Q: What does rev-vdW-DF2//r²SCAN+rVV10 give for SiBr$_{4}$ adsorbed on hydroxylated monoclinic HfO$_{2}$($\bar{1}$11) with 2.3 × 10¹⁴ terminal and 2.3 × 10¹⁴ bridging OH per cm² (coverage 0.76 per nm², reacted: split into SiBr3 (on Hf and O) and Br (on Hf), 1 Br-Si bond opened) (remark: not checked against measurements; other products may be lower)?
A: The reactive adsorption energy from the gas (negative if exothermic) is -2.29 eV.

Task: estimate the r²SCAN with a full core hole result for an O atom (neighbours Ga at 1.82 Å (which has 4 O), Zn at 1.94 Å (4 O), Zn at 1.98 Å (4 O); 2.89 Å from the defect) at an O vacancy (charge +2; the missing O was bonded to 3 Ga; nearest metals Ga at 2.3 Å, Ga at 2.6 Å, Ga at 2.8 Å, Ga at 2.8 Å and Zn at 2.9 Å) in a-In–Ga–Zn–O with cation ratio In:Ga:Zn = 1:3:2 (spectral broadening 1 eV, measured ZnO peak used as the energy calibration standard) (remark: not checked against measurements; a learned potential made the glass).
Answer: O K-edge XAS peak cross-section (1st of 2 peaks) 1.28 Mb and O K-edge absorption cross section at the 2nd of 2 peaks 0.48 Mb

Task: estimate the HSE06 result for a pair made of a vacant O site and an Al atom occupying a Ti lattice site in anatase (titanium(IV) oxide) (charge-state-specific ground-state geometry) (remark: not checked against measurements).
Answer: lowest eigenvalue of the elastic dipole tensor in charge state +1, with the Fermi level at the VBM (positive for lattice expansion) -1.5 eV, intermediate principal value of the force dipole tensor (elastic dipole, positive for dilation of the crystal) in the +1 charge state, E$_{F}$ at the valence band top 6.4 eV and most positive principal value of the elastic dipole tensor for charge state +1, Fermi level pinned at the VBM (positive for an expansive defect) 12.7 eV

Q: What does r²SCAN with semicore states give for a Zn atom (bonded to 4 O at 1.92 to 2.24 Å) in a-In–Ga–Zn–O with cation ratio In:Ga:Zn = 2:3:1 (quenched sample no. 2, free of defects) (remark: such values missed their lab check; a learned potential made the glass)?
A: The ⁶⁷Zn NMR quadrupolar coupling parameter C_Q is 30.0 MHz.

Q: What does HSE06-D3(BJ)//r²SCAN+rVV10 give for PH3 adsorbed on hydrogen-terminated silicon (110) surface with one H atom on each topmost Si (A = 1.25 nm² per cell) (remark: not checked against measurements)?
A: The molecular E$_{ads}$, negative for exothermic adsorption is -0.21 eV.

Q: What does ωB97M-V//ωB97X-D3(BJ) give for gaseous Mn(OAc)2 (name: bis(acetato)manganese) (remark: a ground state's spin is unsure)?
A: The weight of Mn-centered 4s orbitals in the relaxed anion's excess-electron orbital is 61 %, the weight of O-centered 2p orbitals in the relaxed anion's excess-electron orbital is 8 %, the contribution from outside the free atoms' occupied shells to the extra electron's orbital in the optimised anion is 27 % and the rms radius of the added electron's orbital at the anion equilibrium geometry is 2.2 angstrom.

Q: What does optB88-vdW//rev-vdW-DF2 give for the dissociation step *RhCl(PF3)2 → *RhCl(PF3) + *PF3 on H/Rh(111) with 5.1 H atoms per nm² already on the surface (periodic surface cell of 1.57 square nanometres) (remark: the same calculation in rev-vdW-DF2 missed its lab check on clean surfaces' barriers)?
A: The transition-state level on the energy profile, with the gas-phase reactant as zero is -3.05 eV and the ΔΔE_TS (covered − clean, each vs. gas phase) is 0.22 eV.

Q: What does rev-vdW-DF2 give for the reaction SiCl2CH3* → CH3* + SiCl2* on Cu(111)?
A: The C-Si bond length in the transition state (breaking bond) is 2.66 angstrom, the transition-state imaginary-mode wavenumber with immobile slab atoms, sign dropped is 148 cm⁻¹, the net Bader charge on the adsorbate in the activated complex is -0.13 e and the E$_{ZPE}$(TS) − E$_{ZPE}$(IS) is -0.05 eV.